Simulation summary

When the 119Sn Mössbauer spectrum of Ru₂AlSn (space group P4/mmm, tetragonal) is calculated with r²SCAN, the Sn Mössbauer shift δ (w.r.t. CaSnO₃ or SnO₂) is 1.09 mm/s, the nuclear quadrupole splitting of Sn is 0.15 mm/s, the EFG Vzz (Sn) is -1.83 ×10²¹ V/m² and the η of the EFG at Sn is 0.00. When the 119Sn Mössbauer spectrum of Cu₅Sn (space group F4̄3m, cubic) is calculated with r²SCAN, the Sn Mössbauer shift δ (w.r.t. CaSnO₃ or SnO₂) is 1.67 mm/s and the nuclear quadrupole splitting of Sn is 0.00 mm/s. We ran r²SCAN on the 119Sn Mössbauer spectrum of Mg₄Au₂Sn (space group R3̄m, rhombohedral) and found that its Sn Mössbauer shift δ (w.r.t. CaSnO₃ or SnO₂) is 2.31 mm/s, its nuclear quadrupole splitting of Sn is -0.75 mm/s, its EFG Vzz (Sn) is 8.99 ×10²¹ V/m² and its η of the EFG at Sn is 0.00. We ran r²SCAN on the 119Sn Mössbauer spectrum of Rh₄Pt₃Sn (space group C2/m, monoclinic) and found that its Sn Mössbauer shift δ (w.r.t. CaSnO₃ or SnO₂) is 1.18 mm/s, its nuclear quadrupole splitting of Sn is 0.32 mm/s, its EFG Vzz (Sn) is -3.85 ×10²¹ V/m² and its η of the EFG at Sn is 0.16.